Relaxed structures from a DFT study of these cases:
- an O vacancy with added H near the interface of SiO2 on relaxed Si0.5Ge0.5(001)
- an O vacancy near the interface of SiO2 on relaxed Si0.5Ge0.5(001)

They can include metastable forms and reference structures, such as a clean host or a free molecule. Learned potentials proposed many of the starting structures, and made any amorphous part.

A periodic cell (Ge47H5O71Si89, charge -1), relaxed in r2SCAN:
212
Lattice="11.1006 0 0 0 11.1006 0 0.0499 0.6202 30.3851" pbc="T T T"
O 10.445 5.541 0.13
O 10.962 0.37 0.331
O 5.371 9.198 0.409
O 3.536 10.978 0.435
Ge 6.649 1.165 0.528
Ge 1.691 7.33 0.5
Si 4.7 4.797 0.709
Si 0.968 1.486 0.798
Si 6.617 6.32 0.75
Si 9.936 10.285 0.823
Si 9.512 4.457 0.902
Si 5.85 8.318 1.716
Si 2.719 0.333 1.82
Ge 5.633 2.938 1.918
Si 2.859 5.745 1.894
Ge 0.112 8.574 1.94
Si 8.238 0.167 2.059
Ge 10.971 3.044 2.104
Si 8.198 5.657 2.329
Ge 4.243 7.188 3.242
Ge 4.136 1.59 3.294
Si 1.459 4.381 3.312
Si 6.986 9.742 3.31
Si 1.545 9.904 3.305
Ge 9.741 7.175 3.361
Ge 9.608 1.573 3.467
Si 6.944 4.168 3.554
Ge 0.05 0.124 4.706
Si 2.793 2.988 4.713
Ge 0.043 5.714 4.729
Ge 5.521 5.676 4.749
Si 2.867 8.534 4.707
Ge 5.541 11.179 4.653
Si 8.378 8.519 4.776
Si 8.334 2.918 4.931
Ge 1.447 1.558 6.108
Si 4.123 4.327 6.148
Ge 1.475 7.121 6.103
Ge 7.009 7.068 6.122
Si 4.175 9.874 6.128
Si 9.742 9.877 6.14
Ge 6.945 1.452 6.164
Si 9.746 4.34 6.166
Ge 5.557 2.94 7.514
Ge 0.051 2.961 7.528
Si 2.778 5.686 7.524
Si 8.363 5.672 7.537
Ge 0.053 8.512 7.523
Ge 5.597 8.511 7.504
Si 2.806 11.231 7.506
Si 8.362 11.197 7.535
Ge 4.155 1.532 8.921
Ge 9.727 1.528 8.902
Si 1.443 4.319 8.923
Si 6.999 4.289 8.906
Ge 4.17 7.089 8.889
Ge 9.725 7.086 8.917
Si 1.464 9.869 8.92
Si 7.005 9.851 8.916
Si 8.37 2.928 10.289
Si 2.808 2.961 10.295
Ge 0.025 5.653 10.316
Ge 5.576 5.663 10.279
Si 2.825 8.491 10.299
Si 8.343 8.489 10.29
Ge 0.049 11.226 10.313
Ge 5.603 11.225 10.306
Ge 7.031 1.537 11.72
Ge 1.473 1.564 11.709
Si 4.166 4.311 11.679
Si 9.705 4.279 11.691
Ge 1.477 7.048 11.696
Ge 6.98 7.078 11.686
Si 4.197 9.849 11.679
Si 9.706 9.842 11.651
Si 8.323 5.636 13.045
Ge 11.099 8.459 13.004
Si 2.874 11.236 13.048
Ge 0.044 2.972 13.109
Ge 5.608 3.008 13.064
Si 2.823 5.623 13.123
Ge 5.564 8.478 13.107
Si 8.389 11.176 13.089
Si 1.429 9.849 14.291
Ge 9.735 6.973 14.407
Ge 4.286 1.542 14.453
Ge 9.736 1.527 14.468
Si 6.945 4.396 14.515
Ge 4.154 7.051 14.535
Si 7.048 9.78 14.473
Si 1.467 4.279 14.559
Si 8.319 2.96 15.759
Si 8.401 8.36 15.826
Si 2.66 8.482 15.754
Ge 0.118 11.187 15.787
Si 2.831 2.843 15.892
Ge 0.065 5.699 15.946
Ge 5.745 11.208 15.857
Ge 5.596 5.773 16.051
Si 10.209 9.375 16.947
Ge 3.769 10.23 16.884
Si 2.046 0.834 16.993
Si 0.84 7.713 17.081
Si 7.116 1.575 17.191
Ge 9.685 4.216 17.259
Si 4.172 4.25 17.264
Si 7.153 7.097 17.443
H 10.611 3.186 17.928
O 8.359 0.902 18.078
H 6.776 4.107 18.145
O 3.147 5.087 18.312
H 3.961 9.854 18.347
Si 5.653 2.87 18.449
O 6.461 8.297 18.384
O 9.842 9.845 18.492
O 1.896 0.767 18.649
O 4.375 1.692 18.744
O 1.002 7.593 18.733
Si 8.496 5.61 18.831
Si 8.927 10.983 19.189
O 9.687 6.628 19.431
Si 2.985 1.618 19.526
O 0.728 5.139 19.498
Si 2.247 4.601 19.578
O 2.205 3.02 19.661
Si 0.166 6.639 19.752
Si 6.592 9.035 19.814
O 7.634 10.261 19.851
O 6.039 2.975 20.066
O 7.926 4.934 20.228
O 9.841 0.665 20.298
O 5.146 9.596 20.323
Si 6.605 4.242 20.865
O 5.442 5.375 20.902
O 7.073 7.929 20.914
O 3.226 1.069 21.026
O 2.823 5.109 20.998
O 3.843 7.46 21.107
O 0.481 7.097 21.277
Si 4.084 5.924 21.543
Si 4.316 8.932 21.554
Si 10.424 11.415 21.772
O 3.031 9.78 22.009
O 9.936 9.898 22.024
O 0.929 11.454 22.001
Si 2.532 11.316 22.187
O 6.914 3.657 22.344
Si 6.805 7.955 22.507
O 5.396 8.733 22.774
O 9.762 1.285 22.88
Si 0.459 6.878 22.869
O 6.775 6.456 23.087
O 4.114 5.774 23.159
O 10.962 5.434 23.276
O 7.979 8.701 23.282
Si 9.518 9.107 23.354
O 1.9 7.062 23.576
O 10.562 7.923 23.569
O 3.05 0.694 23.651
Si 6.514 3.109 23.8
O 5.101 2.334 23.89
Si 9.203 1.972 24.223
O 9.691 3.483 24.241
O 7.591 1.989 24.252
Si 3.14 6.346 24.317
Si 10.047 5.001 24.531
Si 7.111 5.928 24.58
O 9.568 10.022 24.649
Si 4.001 1.472 24.702
O 8.716 5.895 24.723
O 6.524 4.426 24.769
O 2.683 5.111 25.242
O 3.904 7.422 25.255
O 3.072 2.524 25.499
O 9.729 1.272 25.59
O 6.484 6.991 25.643
O 4.673 11.587 25.825
O 10.87 5.111 25.913
Si 10.114 10.836 25.883
O 0.621 10.67 26.017
Si 3.117 3.94 26.253
Si 5.125 7.602 26.304
O 5.207 9.166 26.729
O 4.558 4.218 26.929
Si 4.478 10.574 27.088
O 9.446 10.242 27.237
O 2.887 10.344 27.294
Si 1.409 10.938 27.408
O 2.112 3.888 27.493
Si 10.596 5.065 27.493
O 1.321 1.413 27.694
O 4.876 6.733 27.654
O 9.094 5.585 27.824
O 10.777 3.551 28.086
Si 5.113 5.186 28.092
O 6.67 4.771 28.238
O 0.567 6.071 28.189
Si 1.151 2.89 28.29
O 5.01 11.158 28.527
Si 10.144 9.706 28.593
O 0.607 10.173 28.591
O 10.194 8.111 28.773
Si 7.952 5.43 28.954
Si 0.165 7.056 29.412
O 4.389 4.995 29.53
O 7.437 6.828 29.642
H 7.43 2.3 29.68
O 1.576 2.855 29.842
O 9.319 10.335 29.825
O 8.553 4.463 30.129
Si 5.052 11.272 30.168
H 2.77 8.949 30.362

A periodic cell (Ge47H5O71Si89, net moment 1 μB), relaxed in r2SCAN:
212
Lattice="11.1006 0 0 0 11.1006 0 0.0499 0.6202 30.3851" pbc="T T T"
H 2.762 8.319 0.001
O 10.538 5.455 0.176
O 10.996 0.422 0.297
O 5.35 9.197 0.424
O 3.524 10.987 0.426
Ge 6.644 1.161 0.521
Ge 1.735 7.327 0.537
Si 4.714 4.789 0.713
Si 9.959 10.325 0.741
Si 0.969 1.544 0.84
Si 6.624 6.317 0.757
Si 9.529 4.43 0.93
Si 5.844 8.309 1.719
Si 2.714 0.344 1.814
Ge 5.637 2.928 1.917
Si 2.87 5.722 1.909
Ge 0.106 8.593 1.9
Si 8.248 0.151 2.022
Ge 10.939 3.023 2.186
Si 8.203 5.654 2.33
Ge 4.244 7.169 3.25
Ge 4.137 1.583 3.292
Si 1.455 4.371 3.33
Ge 9.745 7.184 3.341
Si 6.992 9.734 3.293
Si 1.532 9.904 3.288
Ge 9.576 1.531 3.492
Si 6.946 4.156 3.546
Ge 5.538 11.165 4.641
Ge 0.035 0.096 4.708
Si 2.786 2.969 4.715
Ge 0.034 5.716 4.723
Ge 5.516 5.651 4.741
Si 2.849 8.522 4.689
Si 8.37 8.505 4.765
Si 8.309 2.897 4.937
Ge 1.432 1.535 6.098
Si 4.115 4.306 6.143
Si 9.732 4.326 6.15
Ge 6.997 7.042 6.103
Ge 1.462 7.114 6.098
Si 4.161 9.855 6.109
Si 9.727 9.854 6.139
Ge 6.921 1.435 6.167
Ge 0.03 2.938 7.507
Ge 5.532 2.916 7.517
Si 8.34 5.649 7.523
Si 2.762 5.664 7.507
Ge 0.032 8.491 7.522
Ge 5.573 8.475 7.476
Si 2.785 11.203 7.493
Si 8.341 11.174 7.526
Ge 4.127 1.5 8.911
Ge 9.707 1.507 8.886
Si 1.422 4.293 8.895
Si 6.977 4.266 8.898
Ge 4.144 7.065 8.876
Ge 9.695 7.062 8.902
Si 1.44 9.847 8.915
Si 6.98 9.808 8.883
Si 2.77 2.929 10.273
Si 8.342 2.894 10.274
Ge 5.548 5.64 10.267
Ge 11.094 5.616 10.276
Si 2.787 8.453 10.29
Si 8.317 8.469 10.277
Ge 0.019 11.203 10.306
Ge 5.566 11.157 10.264
Si 4.126 4.278 11.647
Ge 1.44 1.54 11.704
Ge 7.004 1.452 11.656
Si 9.692 4.248 11.662
Ge 1.41 7.013 11.671
Ge 6.953 7.061 11.669
Si 4.161 9.807 11.664
Si 9.675 9.822 11.651
Ge 5.556 2.896 12.961
Si 8.32 5.618 12.997
Ge 11.045 8.424 13.006
Si 2.828 11.186 13.03
Ge 11.105 2.942 13.109
Si 2.754 5.577 13.08
Ge 5.536 8.453 13.102
Si 8.357 11.155 13.092
Si 6.944 4.26 14.329
Si 1.386 9.811 14.29
Ge 4.242 1.488 14.421
Ge 9.675 6.952 14.432
Ge 9.709 1.503 14.493
Ge 4.07 7.017 14.462
Si 7.007 9.769 14.483
Si 1.419 4.253 14.562
Si 8.287 2.982 15.749
Ge 5.466 5.489 15.701
Si 2.635 8.456 15.75
Ge 0.068 11.131 15.809
Si 2.75 2.734 15.856
Si 8.331 8.348 15.852
Ge 5.707 11.199 15.868
Ge 0.049 5.719 15.956
Ge 3.75 10.177 16.918
Si 1.987 0.758 17.026
Si 10.131 9.368 17.012
Si 4.157 4.123 17.119
Si 0.824 7.738 17.109
Si 7.139 1.566 17.187
Ge 9.593 4.323 17.252
H 5.862 6.816 17.524
Si 7.192 7.459 17.751
H 10.426 3.288 18.026
O 8.419 0.989 18.08
O 3.253 5.082 18.161
Si 5.442 2.612 18.401
H 3.963 9.755 18.37
O 9.719 9.861 18.548
O 6.799 8.837 18.578
O 1.829 0.749 18.692
O 1.093 7.634 18.752
O 4.361 1.466 18.877
Si 8.579 5.833 18.878
Si 8.992 11.132 19.25
Si 2.365 4.639 19.449
O 0.836 5.14 19.354
O 9.825 6.687 19.521
Si 2.908 1.567 19.588
O 2.341 3.059 19.563
O 5.961 3.31 19.77
Si 0.319 6.624 19.76
O 7.922 5.01 20.139
Si 6.719 9.435 20.063
O 7.699 10.708 20.142
O 10.039 0.757 20.27
O 5.212 9.866 20.509
Si 6.559 4.411 20.768
O 2.955 5.21 20.829
O 5.521 5.63 20.917
O 3.892 7.645 21.045
O 3.096 1.135 21.119
O 7.21 8.283 21.101
O 0.696 6.912 21.299
Si 4.099 6.11 21.484
Si 4.342 9.074 21.638
Si 10.408 11.437 21.798
O 9.918 9.903 21.963
O 3.003 9.836 22.078
O 6.764 3.657 22.177
O 0.875 11.483 22.177
Si 2.474 11.35 22.307
Si 6.861 8.196 22.682
O 9.606 1.272 22.837
Si 0.383 6.714 22.867
O 5.373 8.829 22.893
O 4.009 5.956 23.09
O 6.928 6.65 23.11
O 10.212 7.628 23.209
O 10.948 5.243 23.285
Si 9.567 9.08 23.303
O 7.965 9.023 23.52
Si 6.384 3.199 23.68
O 1.711 7.053 23.742
O 3.016 0.697 23.754
O 5.026 2.343 23.825
Si 9.104 1.905 24.232
O 7.535 2.208 24.185
Si 3.07 6.39 24.34
O 9.907 3.257 24.51
O 6.285 4.548 24.578
Si 10.076 4.842 24.593
Si 7.095 5.95 24.56
O 10.237 9.755 24.575
O 8.659 5.612 24.74
Si 4.009 1.487 24.752
O 2.737 5.078 25.21
O 3.876 7.433 25.28
O 9.322 0.918 25.484
O 3.1 2.518 25.589
O 6.49 7.004 25.642
Si 10.185 10.717 25.838
O 4.75 11.612 25.831
O 10.907 5.19 25.928
O 0.627 11.091 26.114
Si 3.166 3.962 26.285
Si 5.122 7.611 26.31
O 5.215 9.176 26.717
O 4.621 4.241 26.92
O 9.547 9.966 27.123
Si 4.5 10.59 27.084
O 2.901 10.386 27.239
O 2.189 3.961 27.549
Si 10.647 5.092 27.51
Si 1.466 11.057 27.489
O 4.898 6.748 27.665
O 9.145 5.599 27.853
O 1.549 1.467 28.003
O 10.85 3.563 28.063
Si 5.157 5.202 28.098
O 6.716 4.791 28.229
O 0.616 6.094 28.211
Si 1.241 2.988 28.397
O 5.015 11.151 28.534
Si 10.198 9.648 28.566
O 0.649 10.151 28.554
O 10.225 8.088 28.921
Si 7.99 5.438 28.969
O 4.427 4.991 29.528
Si 0.223 7.023 29.48
H 7.409 2.307 29.669
O 7.463 6.83 29.659
O 9.36 10.418 29.713
O 1.557 3.078 29.973
O 8.578 4.458 30.14
Si 5.044 11.27 30.174

A periodic cell (Ge47H5O71Si89, charge +1), relaxed in r2SCAN:
212
Lattice="11.1006 0 0 0 11.1006 0 0.0499 0.6202 30.3851" pbc="T T T"
H 2.766 8.332 -0.002
O 10.559 5.449 0.174
O 10.995 0.418 0.314
O 5.363 9.214 0.427
O 3.536 11.001 0.433
Ge 6.655 1.176 0.525
Ge 1.737 7.337 0.526
Si 4.718 4.801 0.719
Si 0.973 1.538 0.843
Si 6.628 6.33 0.756
Si 9.957 10.326 0.761
Si 9.537 4.439 0.928
Si 5.854 8.325 1.719
Si 2.726 0.354 1.818
Ge 5.649 2.945 1.921
Si 2.876 5.74 1.91
Ge 0.119 8.6 1.905
Si 8.252 0.168 2.035
Ge 10.95 3.034 2.181
Si 8.215 5.672 2.327
Ge 4.252 7.188 3.25
Ge 4.147 1.602 3.293
Si 1.464 4.387 3.328
Ge 9.756 7.199 3.343
Si 6.999 9.751 3.299
Si 1.544 9.916 3.292
Ge 9.588 1.551 3.496
Si 6.959 4.178 3.549
Ge 5.547 11.185 4.642
Ge 0.049 0.117 4.709
Si 2.799 2.991 4.715
Ge 0.044 5.733 4.723
Ge 5.529 5.676 4.744
Si 2.864 8.541 4.694
Si 8.386 8.527 4.766
Si 8.324 2.92 4.939
Ge 1.446 1.558 6.098
Si 4.128 4.331 6.144
Ge 1.475 7.132 6.097
Ge 7.014 7.072 6.107
Si 4.174 9.88 6.113
Si 9.741 9.878 6.141
Ge 6.934 1.457 6.165
Si 9.746 4.349 6.153
Ge 5.548 2.941 7.514
Ge 0.048 2.965 7.509
Si 2.776 5.689 7.509
Si 8.357 5.677 7.525
Ge 0.051 8.516 7.52
Ge 5.594 8.511 7.481
Si 2.8 11.23 7.495
Si 8.356 11.202 7.526
Ge 4.142 1.532 8.911
Ge 9.723 1.535 8.885
Si 1.439 4.32 8.9
Si 6.993 4.294 8.894
Ge 4.165 7.095 8.869
Ge 9.716 7.092 8.903
Si 6.996 9.849 8.894
Si 1.457 9.874 8.914
Si 8.364 2.932 10.271
Si 2.788 2.958 10.279
Ge 11.113 5.647 10.283
Ge 5.564 5.668 10.26
Si 2.817 8.487 10.283
Si 8.337 8.503 10.275
Ge 0.036 11.233 10.3
Ge 5.585 11.209 10.278
Si 4.146 4.314 11.65
Si 9.694 9.856 11.646
Ge 7.024 1.517 11.673
Ge 1.454 1.567 11.702
Si 9.708 4.279 11.669
Ge 1.445 7.049 11.664
Ge 6.972 7.087 11.658
Si 4.181 9.846 11.664
Ge 5.569 2.959 12.999
Si 8.338 5.66 13
Ge 11.082 8.462 12.989
Si 2.845 11.221 13.028
Ge 0.022 2.973 13.11
Si 2.77 5.599 13.083
Ge 5.569 8.489 13.086
Si 8.378 11.199 13.083
Si 1.401 9.849 14.285
Ge 4.257 1.519 14.426
Si 6.982 4.326 14.387
Ge 9.732 6.975 14.405
Ge 9.716 1.543 14.49
Ge 4.066 7.096 14.452
Si 7.024 9.816 14.464
Si 1.434 4.28 14.568
Ge 5.367 5.502 15.722
Si 8.3 3.001 15.783
Si 8.425 8.429 15.785
Si 2.632 8.497 15.759
Ge 0.09 11.184 15.793
Si 2.765 2.765 15.863
Ge 5.715 11.22 15.859
Ge 0.068 5.738 15.965
Ge 3.766 10.206 16.914
Si 2.004 0.775 17.026
H 6.224 6.451 16.966
Si 10.196 9.401 16.994
Si 0.844 7.747 17.123
Si 7.128 1.57 17.191
Si 4.131 4.128 17.218
Ge 9.661 4.294 17.274
Si 7.373 7.378 17.622
H 10.519 3.251 18.005
O 8.402 0.973 18.071
O 3.235 5.087 18.247
Si 5.446 2.595 18.448
H 3.968 9.79 18.364
O 6.583 8.517 18.495
O 9.731 9.843 18.521
O 1.818 0.716 18.685
O 1.085 7.645 18.767
O 4.333 1.472 18.889
Si 8.634 5.765 18.91
Si 8.932 11.069 19.224
O 0.81 5.156 19.395
O 2.266 3.027 19.528
Si 2.319 4.61 19.513
Si 2.873 1.55 19.596
O 9.816 6.693 19.555
O 6.009 3.241 19.818
Si 0.316 6.65 19.795
O 7.589 10.514 19.945
Si 6.609 9.241 19.954
O 7.89 5.016 20.152
O 9.904 0.711 20.296
O 5.123 9.716 20.406
Si 6.549 4.381 20.811
O 2.906 5.097 20.922
O 5.46 5.561 20.912
O 7.141 8.154 21.033
O 3.067 1.129 21.123
O 3.787 7.553 21.06
O 0.696 6.954 21.323
Si 4.053 6.034 21.53
Si 4.267 8.997 21.598
Si 10.355 11.396 21.808
O 2.963 9.814 22.041
O 9.877 9.858 21.953
O 0.837 11.454 22.132
O 6.778 3.649 22.221
Si 2.436 11.326 22.3
Si 6.806 8.117 22.625
O 5.327 8.773 22.826
O 9.579 1.218 22.872
Si 0.392 6.731 22.895
O 4.011 5.913 23.134
O 6.871 6.584 23.094
O 10.96 5.255 23.285
O 10.224 7.636 23.258
Si 9.509 9.056 23.303
O 7.905 8.958 23.445
O 2.985 0.678 23.742
Si 6.38 3.166 23.72
O 5.007 2.327 23.823
O 1.729 7.064 23.752
O 7.51 2.145 24.215
Si 9.091 1.894 24.254
O 9.856 3.278 24.438
Si 3.07 6.387 24.374
O 6.305 4.511 24.626
Si 10.062 4.852 24.579
Si 7.083 5.932 24.566
O 10.089 9.786 24.58
Si 3.979 1.474 24.746
O 8.659 5.645 24.721
O 2.717 5.09 25.25
O 3.879 7.443 25.288
O 9.38 0.98 25.546
O 3.077 2.52 25.571
O 6.484 7.003 25.633
O 4.712 11.599 25.828
O 10.888 5.16 25.924
Si 10.16 10.716 25.863
O 0.634 10.974 26.096
Si 3.15 3.95 26.298
Si 5.125 7.612 26.32
O 5.218 9.176 26.732
O 4.604 4.222 26.938
Si 4.493 10.587 27.097
O 9.516 9.983 27.153
O 2.898 10.374 27.281
Si 10.632 5.092 27.51
Si 1.448 11.022 27.489
O 2.167 3.94 27.554
O 4.899 6.737 27.664
O 9.131 5.607 27.848
O 1.475 1.451 27.949
O 10.826 3.571 28.083
Si 5.15 5.192 28.105
O 6.709 4.784 28.238
O 0.604 6.105 28.193
Si 1.21 2.967 28.389
O 5.023 11.165 28.535
Si 10.176 9.647 28.589
O 0.63 10.141 28.574
O 10.205 8.085 28.935
Si 7.982 5.442 28.969
O 4.422 4.997 29.54
Si 0.221 7.027 29.471
H 7.429 2.323 29.679
O 7.455 6.836 29.656
O 9.346 10.412 29.744
O 1.562 3.04 29.958
O 8.578 4.471 30.144
Si 5.054 11.285 30.174

A periodic cell (Ge47H5O71Si89, charge -1), relaxed in r2SCAN:
212
Lattice="11.1006 0 0 0 11.1006 0 0.0499 0.6202 30.3851" pbc="T T T"
O 10.563 5.438 0.167
O 10.998 0.416 0.3
O 5.36 9.204 0.429
O 3.538 10.999 0.415
Ge 6.659 1.167 0.525
Ge 1.743 7.333 0.541
Si 4.723 4.799 0.709
Si 0.976 1.541 0.822
Si 6.63 6.329 0.76
Si 9.963 10.324 0.763
Si 9.535 4.432 0.922
Si 5.853 8.319 1.728
Si 2.727 0.354 1.807
Ge 5.648 2.939 1.917
Si 2.885 5.731 1.915
Ge 0.118 8.597 1.913
Si 8.257 0.16 2.038
Ge 10.953 3.026 2.172
Si 8.218 5.664 2.325
Ge 4.148 1.592 3.292
Si 1.465 4.378 3.33
Ge 4.259 7.179 3.259
Si 7.001 9.743 3.304
Si 1.549 9.916 3.292
Ge 9.757 7.188 3.351
Ge 9.596 1.542 3.498
Si 6.962 4.169 3.548
Ge 0.054 0.108 4.718
Si 2.799 2.98 4.72
Ge 0.049 5.723 4.731
Si 2.864 8.535 4.699
Ge 5.55 11.178 4.65
Ge 5.537 5.664 4.753
Si 8.385 8.515 4.775
Si 8.327 2.91 4.941
Ge 1.449 1.549 6.111
Ge 1.477 7.125 6.107
Ge 7.016 7.059 6.122
Si 4.176 9.868 6.121
Si 9.744 9.865 6.149
Ge 6.938 1.449 6.175
Si 4.131 4.318 6.151
Si 9.747 4.337 6.162
Ge 5.55 2.93 7.529
Ge 0.047 2.953 7.523
Si 2.781 5.679 7.519
Si 8.363 5.664 7.54
Ge 0.049 8.502 7.536
Ge 5.59 8.495 7.496
Si 2.804 11.218 7.508
Si 8.358 11.188 7.537
Ge 4.148 1.513 8.929
Ge 9.723 1.52 8.901
Si 1.443 4.309 8.911
Si 6.996 4.284 8.911
Ge 4.163 7.079 8.893
Ge 9.722 7.074 8.927
Si 6.998 9.83 8.905
Si 1.459 9.861 8.929
Si 2.792 2.946 10.29
Si 8.363 2.915 10.289
Ge 0.029 5.635 10.31
Ge 5.569 5.656 10.285
Si 2.81 8.472 10.31
Si 8.332 8.479 10.292
Ge 0.037 11.216 10.319
Ge 5.592 11.187 10.298
Ge 7.021 1.497 11.694
Ge 1.458 1.555 11.716
Si 4.146 4.295 11.669
Si 9.71 4.268 11.683
Ge 1.454 7.031 11.713
Ge 6.969 7.075 11.695
Si 4.188 9.82 11.689
Si 9.691 9.833 11.66
Ge 5.586 2.954 13.014
Si 8.331 5.626 13.025
Ge 11.054 8.432 13.023
Si 2.848 11.205 13.044
Ge 0.027 2.96 13.122
Si 2.813 5.605 13.128
Ge 5.549 8.459 13.139
Si 8.369 11.165 13.099
Si 1.403 9.819 14.292
Ge 4.263 1.513 14.432
Si 6.929 4.344 14.414
Ge 9.723 1.51 14.485
Ge 9.653 6.991 14.454
Si 7.046 9.766 14.502
Si 1.445 4.276 14.571
Ge 4.161 6.99 14.561
Si 8.298 2.984 15.732
Si 2.65 8.453 15.746
Ge 0.075 11.138 15.8
Si 2.801 2.79 15.875
Ge 0.043 5.728 15.941
Si 8.284 8.321 15.929
Ge 5.721 11.201 15.862
Ge 5.715 5.717 15.991
Ge 3.746 10.197 16.898
Si 1.995 0.79 17
Si 10.115 9.372 16.996
Si 4.21 4.219 17.137
Si 0.814 7.75 17.088
Si 7.138 1.579 17.179
Ge 9.616 4.295 17.237
Si 6.89 7.226 17.727
H 10.483 3.259 17.972
O 8.396 0.996 18.1
O 3.23 5.099 18.191
Si 5.434 2.631 18.391
O 6.878 8.815 18.414
H 3.949 9.784 18.352
H 5.62 6.874 18.47
O 9.776 9.898 18.539
O 1.816 0.747 18.669
O 1.049 7.63 18.738
O 4.333 1.484 18.829
Si 8.504 5.787 18.805
Si 8.979 11.117 19.245
O 0.789 5.137 19.345
Si 2.319 4.638 19.449
O 9.751 6.676 19.438
O 2.292 3.055 19.549
Si 2.891 1.577 19.555
Si 0.239 6.619 19.713
O 5.967 3.218 19.811
Si 6.722 9.344 19.916
O 7.906 4.965 20.113
O 7.695 10.62 20.11
O 9.992 0.764 20.296
O 5.207 9.775 20.377
Si 6.565 4.356 20.764
O 2.889 5.173 20.859
O 5.481 5.531 20.946
O 3.854 7.587 20.995
O 7.176 8.185 20.982
O 3.106 1.148 21.089
O 0.603 6.915 21.262
Si 4.066 6.063 21.469
Si 4.334 9.03 21.527
Si 10.414 11.43 21.799
O 3.017 9.827 21.988
O 9.955 9.887 21.963
O 6.828 3.621 22.183
O 0.891 11.481 22.152
Si 2.493 11.336 22.257
Si 6.84 8.146 22.563
Si 0.347 6.706 22.832
O 5.359 8.787 22.788
O 9.632 1.239 22.883
O 3.995 5.957 23.084
O 6.923 6.618 23.059
O 10.188 7.616 23.229
O 10.922 5.234 23.264
Si 9.527 9.063 23.273
O 7.92 9.004 23.401
O 3.039 0.661 23.717
Si 6.41 3.172 23.673
O 1.685 7.041 23.698
O 5.059 2.299 23.799
O 7.559 2.201 24.229
Si 9.129 1.9 24.262
Si 3.045 6.397 24.314
O 9.926 3.258 24.527
Si 7.069 5.937 24.516
O 6.264 4.531 24.557
Si 10.059 4.849 24.58
O 10.099 9.73 24.594
Si 4.016 1.468 24.716
O 8.63 5.594 24.727
O 2.727 5.093 25.206
O 3.836 7.454 25.258
O 9.368 0.942 25.538
O 3.112 2.526 25.53
O 6.454 6.998 25.59
O 4.733 11.608 25.829
O 10.888 5.23 25.911
Si 10.159 10.686 25.851
O 0.633 10.957 26.084
Si 3.163 3.956 26.254
Si 5.097 7.611 26.273
O 5.203 9.172 26.702
O 4.609 4.229 26.92
Si 4.499 10.588 27.083
O 9.523 9.968 27.156
O 2.903 10.39 27.272
O 2.171 3.936 27.509
Si 10.639 5.123 27.493
Si 1.446 11.025 27.472
O 4.88 6.744 27.628
O 9.139 5.633 27.848
O 1.458 1.46 27.916
O 10.829 3.593 28.047
Si 5.149 5.207 28.082
O 6.712 4.81 28.216
O 0.619 6.114 28.195
Si 1.209 2.978 28.354
O 5.035 11.146 28.529
Si 10.187 9.646 28.591
O 0.639 10.147 28.569
O 10.221 8.086 28.945
Si 7.984 5.458 28.961
O 4.43 5.01 29.521
Si 0.235 7.026 29.481
H 7.431 2.309 29.675
O 7.456 6.846 29.654
O 9.352 10.412 29.741
O 1.554 3.04 29.926
O 8.575 4.476 30.129
Si 5.06 11.275 30.17
H 2.816 8.945 30.382
